Calculated properties

| compound | symmetry | case | theory | density of states N(E) averaged over approximately E_F ± 0.4 eV [states/eV per atom] |
|---|---|---|---|---|
| orthorhombic ZrTi2N4 | Cmcm, No. 63 | substitutional carbon on the nitrogen site (next to 2 Ti and 2 Zr), 1 out of 24 | GGA-PBEsol | 0.166 |
| tetragonal La9AlSn2 | P4/mmm, No. 123 | substitutional antimony on the tin site, 1 out of 4 | AM05 | 1.230 |